DFT results

crystal  system  theory  remark  result
a-InGaZnO₄ at a low density of 5.53 g/cm³  O atom (bonded to 3 Ga; 2.83 Å from the defect) at an O vacancy (charge 0; the missing O was bonded to 1 In, 1 Ga and 1 Zn; nearest metals Zn at 2.2 Å, In at 2.2 Å, Ga at 2.6 Å, Zn at 3.2 Å and Zn at 3.3 Å)  HSE06 on r2SCAN geometries  such values missed their lab check; a learned potential made the glass; it may ionize in a larger cell; the sign means little, as η is near 1  nuclear quadrupole coupling constant C_Q of ¹⁷O -3.74 MHz
amorphous 2:3:1 indium-gallium-zinc oxide  O atom (bonded to 2 In and 1 Ga; 3.19 Å from the defect) at an O vacancy holding two H (charge +2; as one H on metal and a hydroxyl; the missing O was bonded to 1 In and 2 Ga; nearest metals Ga at 2.0 Å, In at 2.0 Å, Ga at 2.5 Å, Zn at 3.5 Å and Ga at 3.5 Å)  LAK on r2SCAN geometries  such values missed their lab check; a learned potential made the glass  nuclear quadrupole coupling constant C_Q of ¹⁷O 4.69 MHz
amorphous 4:2:3 indium-gallium-zinc oxide  O atom (bonded to 1 In, 1 Ga and 2 Zn at 1.87 to 2.31 Å), pristine structure from quench run 4  HSE06 on r2SCAN geometries  such values missed their lab check; a learned potential made the glass  nuclear quadrupole coupling constant C_Q of ¹⁷O 3.04 MHz
amorphous 1:1:4 indium-gallium-zinc oxide  O atom (of a hydroxyl; neighbours Zn at 1.96 Å (which has 4 O), Zn at 1.99 Å (5 O), In at 2.21 Å (4 O); H at 0.979 Å; 0.98 Å from the defect) at interstitial H (charge -1; as a hydroxyl; nearest metals Zn at 2.4 Å, Zn at 2.6 Å, Zn at 2.6 Å, Ga at 2.7 Å and In at 2.7 Å)  HSE06 on r2SCAN geometries  such values missed their lab check; a learned potential made the glass; the structure isn't a minimum in HSE06; it may ionize in a larger cell; metals trap two of the electrons, and in HSE06 such forms are almost never as stable as charge +1  nuclear quadrupole coupling constant C_Q of ¹⁷O -5.13 MHz; asymmetry ηQ of the quadrupole coupling tensor 0.12
amorphous 10:1:1 indium-gallium-zinc oxide  O atom (bonded to 3 In at 2.07 to 2.13 Å), pristine structure from quench run 3  LAK on r2SCAN geometries  such values missed their lab check; a learned potential made the glass  nuclear quadrupole coupling constant C_Q of ¹⁷O 3.37 MHz
amorphous In-Ga-Zn oxide (In:Ga:Zn = 3:1:2)  O atom (bonded to 2 Ga and 1 Zn; 3.36 Å from the defect) at interstitial H (charge +1; as a hydroxyl; nearest metals Zn at 2.5 Å, In at 2.5 Å, Zn at 2.7 Å, In at 2.8 Å and Ga at 3.5 Å)  LAK on r2SCAN geometries  such values missed their lab check; a learned potential made the glass; includes a lasting rearrangement of the glass  nuclear quadrupole coupling constant C_Q of ¹⁷O 2.78 MHz
amorphous 1:2:1 indium-gallium-zinc oxide  O atom (bonded to 2 Ga and 1 Zn at 1.83 to 1.90 Å), pristine structure from quench run 4  HSE06 on r2SCAN geometries  such values missed their lab check; a learned potential made the glass  nuclear quadrupole coupling constant C_Q of ¹⁷O 5.77 MHz
amorphous In-Ga-Zn oxide (In:Ga:Zn = 2:2:1)  O atom (bonded to 2 In and 2 Ga at 1.88 to 2.54 Å), defect-free, quenched sample 8  r²SCAN  such values missed their lab check; a learned potential made the glass  nuclear quadrupole coupling constant C_Q of ¹⁷O 4.19 MHz; asymmetry ηQ of the quadrupole coupling tensor 0.59